Computed values

Q: What does r²SCAN+rVV10 give for the reaction B-O + HCl → B-Cl + H-O of one molecule with one B-O bond in borosilicate glass (Si30B8O72 model, Si:B = 15:4) (post-reaction structure for one representative 1.37 Å bond, target B linked to 3 O, leaving-group O linked to 1 B and 1 Si at 131° to that bond) (remark: the glass is a bond-switching model)?
A: The interatomic distance from the attacked B center to the leaving-group O is 2.84 Å, the B–Cl distance (attacked atom to the molecule's Cl) is 1.81 Å, the Cl–H distance (Cl from the molecule, H the transferred atom) is 2.38 Å and the distance of the transferred hydrogen atom from the leaving oxygen atom is 0.97 Å.